First-principles data

Calculations on SrF2(111) on Ca5P3O12F(11-20) with r2SCAN+rVV10 yield an interfacial work of separation of 0.646 J/m², a shortest interatomic distance across the interface of 2.30 Å and an interface dipole Δ of 0.628 eV.
With r2SCAN+rVV10 with HSE06 band edges, we obtain for the Fe(110)/trigonal SiO2(01-11) contact (remark: this method failed a lab check: a barrier's change between two metals on one substrate) an electron Schottky barrier of 3.26 eV and a hole Schottky barrier of 4.60 eV.
Calculations on a bilayer with TiNBr on top of HfSeS with r2SCAN+rVV10 yield an interlayer binding energy per unit area of 11.8 meV Å⁻², an interlayer distance of 3.39 Å and an interface dipole Δ of -0.0524 eV.
Calculations on the NiTe2(0001)/CuAlTe2(110) contact with r2SCAN+rVV10 with HSE06 band edges (remark: this method failed a lab check: a barrier's change between two metals on one substrate) yield an electron Schottky barrier of 1.52 eV and a hole Schottky barrier of 0.586 eV.
Calculations on TaGe2(10-11) on AlN(10-10), coincidence cell 2 with r2SCAN+rVV10 yield a shortest interatomic distance across the interface of 1.93 Å and an interface dipole Δ of 0.852 eV.
Calculations on Cu(100) on GdAlO3(100) with r2SCAN+rVV10 (remark: this method failed a lab check: work of separation) yield an interfacial work of separation of 1.31 J/m².
With r2SCAN+rVV10 with HSE06 band edges, we obtain for MgGeAs2(100) grown on ThOSe(001) a barrier height for holes going from MgGeAs2 to ThOSe of 1.16 eV and a barrier height for electrons going from ThOSe to MgGeAs2 of 1.37 eV.
With r2SCAN+rVV10, we obtain for Fm-3m Al(100) on Pnma SrZrO3(010), fit 3 a shortest interatomic distance across the interface of 1.85 Å and an interface dipole Δ of 1.87 eV.
Calculations on RbMnF3(110) on As2Se3(010) with r2SCAN+rVV10 yield an interfacial work of separation of 0.404 J/m², a shortest interatomic distance across the interface of 2.86 Å and an interface dipole Δ of 0.362 eV.
Calculations on ZrSi2(001) on Nb2O5(100) with r2SCAN+rVV10 yield a shortest interatomic distance across the interface of 1.71 Å and an interface dipole Δ of -0.650 eV.
Calculations on the hexagonal C(0001)/MgS(100) contact with r2SCAN+rVV10 with HSE06 band edges (remark: this method failed a lab check: a barrier's change between two metals on one substrate) yield an electron Schottky barrier of 2.36 eV and a hole Schottky barrier of 1.47 eV.
With r2SCAN+rVV10, we obtain for Ta2Se3(10-1) on K2Te(110) (remark: this method failed a lab check: work of separation) an interfacial work of separation of 0.399 J/m².
Calculations on SrF2(111) grown on SrN2O6(111) with r2SCAN+rVV10 with HSE06 band edges yield a barrier height for holes going from SrF2 to SrN2O6 of -0.153 eV and a barrier height for electrons going from SrN2O6 to SrF2 of 3.14 eV.
With r2SCAN+rVV10, we obtain for LaOS(110) on MgB7(001) an interfacial work of separation of 1.79 J/m², a shortest interatomic distance across the interface of 1.87 Å and an interface dipole Δ of -1.52 eV.
With r2SCAN+rVV10 with HSE06 band edges, we obtain for the Cu(111)/Sc2Si2O7(110) contact (remark: this method failed a lab check: a barrier's change between two metals on one substrate) an electron Schottky barrier of 1.83 eV and a hole Schottky barrier of 4.56 eV.
With r²SCAN, we obtain for ordered Hf0.25Zr0.75Si2 [Pmm2, no. 25] a modulus of elasticity in shear of 101 GPa and a Young's modulus E of 242 GPa.